Calculated properties

At the optB88-vdW//r2SCAN+rVV10 level, the reaction Ru(EtCp)(dmpd) → Ru(dmpd)* + EtCp* (Ru(EtCp)(dmpd) = (2,4-dimethylpentadienyl)(ethylcyclopentadienyl)ruthenium) on bare W(110) (1.13 nm² cell) (remark: not checked against measurements) shows a reaction energy (from the separated reactants to the adsorbed products, with the surface annealed) of -4.09 eV.
According to LAK + Landauer transport, Sn substituting for Al at the Σ5 (310)[001] symmetric tilt grain boundary in CsCl-type NiAl (3.86 solute atoms per nm²) (remark: the same calculation in r2SCAN missed its lab check on pure metals' clean boundaries; may not be converged) has a specific resistance added to the clean boundary's of 0.147 fΩ m², a specific resistance of 0.742 fΩ m², a mean electron reflection probability of 42.5 % and a Landauer conductance per area of 0.5732 ×10¹⁵ S/m².